Simulation summary

bare Ru(0001), TaCl5 adsorbed on a full inhibitor layer of (dimethylamino)trimethylsilane (bound by SiMe3(NMe2) → SiC5H14N* + ½ H2; 1.9 per nm²), 1.57 nm² cell by optB88-vdW//r²SCAN+rVV10 (remark: not checked against measurements; it binds more strongly between the inhibitors; the adsorbed precursor is ionized, so this holds only at about one per cell) → molecular adsorption energy (negative if bound) -0.91 eV